DFT results

Q: What does r2SCAN give for the Zr2Ti2N3 (0 0 1) surface (space group C2/m, no. 12)?
A: The E_vac − EF is 3.5 eV.

Q: What does r2SCAN give for Cs2NiCl5 (space group P4/mmm)?
A: The formation enthalpy is -1.6 eV per atom.

Task: estimate the r2SCAN+rVV10 result for Ag2In2TeSe3 (space group C2, no. 5).
Answer: maximum phonon frequency ω_max at the Gamma point (no NAC) 208 cm-1, IR intensity ratio I_max/ΣI 19 %, band strength A of the most intense infrared absorption 213 km/mol per formula unit and ΣI_IR/V (all modes) 4.93 km/mol per Å³

Task: estimate the r2SCAN result for Sc7Pd2Te2 (space group Imm2).
Answer: bulk modulus B 78 GPa